First-principles data

- YAuGa (space group C2/m): r2SCAN formation energy from the elements -0.9 eV per atom
- La$_{4}$IrPtSe$_{2}$ (space group P2/m): r2SCAN+rVV10 formation energy from the elements -1.6 eV per atom
- Na$_{4}$NdPu$_{3}$S$_{8}$ (space group R$\bar{3}$m): r2SCAN formation energy from the elements -2.0 eV per atom
- Rb$_{3}$CuF$_{5}$ (space group P4/mbm): r2SCAN formation energy from the elements -2.6 eV per atom
- HfCuAu$_{4}$ (space group C2/m): r2SCAN formation energy from the elements -0.3 eV per atom
- Mg2TiRh5B2 (space group P4/mbm): r2SCAN formation energy from the elements -0.7 eV per atom
- Lu$_{3}$O$_{4}$Br (space group Cmcm): r2SCAN formation energy from the elements -3.6 eV per atom
- CeMnBr6 (space group P-31m): r2SCAN+U+rVV10 formation energy from the elements -1.5 eV per atom